Simulation summary

At the r²SCAN level, Tl₂SrO₂ [P-3m1, #164] shows a total magnetic moment per atom of 0.00 μB/atom.

According to r2SCAN+rVV10, MoTe [P6₃/m, #176] has a total magnetic moment per atom of 0.00 μB/atom.

At the r2SCAN+U level, RbBaCoF6 [F-43m] shows a total magnetic moment per atom of 0.00 μB/atom.

According to r2SCAN+rVV10, scheelite zirconium germanate has a total magnetic moment per atom of 0.00 μB/atom.

According to HSE06+D3, magnesium telluride [P4/nmm, #129] has a total magnetic moment per atom of 0.00 μB/atom.

According to r²SCAN, Li3TaS4 [I-42m] has a total magnetic moment per atom of 0.00 μB/atom.

At the r²SCAN level, LaBN₂ [Cmc2₁, #36] shows a total magnetic moment per atom of 0.00 μB/atom.

According to r²SCAN, Lu2RuIn [P4/mmm] has a total magnetic moment per atom of 0.00 μB/atom.

According to GGA-PBEsol, ZrCu₂Zn [Fm-3m, #225] has a total magnetic moment per atom of 0.00 μB/atom.

According to r2SCAN+rVV10, zinc acetylide [P-6m2, #187] has a total magnetic moment per atom of 0.00 μB/atom.

According to r2SCAN+rVV10, RbCuSe [I4₁/amd, #141] has a total magnetic moment per atom of 0.00 μB/atom.

According to r²SCAN, Ti₃Ni₅P₄ [Pm, #6] has a total magnetic moment per atom of 0.00 μB/atom.